Formula, Method, Br-H distance (new bond in the second product) [Å], Br-H Mayer bond order (new bond in the second product), Hirshfeld charge on the Br in the second product [e]
the gas-phase abstraction SiHCl3 + Br → SiCl3 + HBr, ωB97X-D3(BJ), 1.42, 0.99, -0.10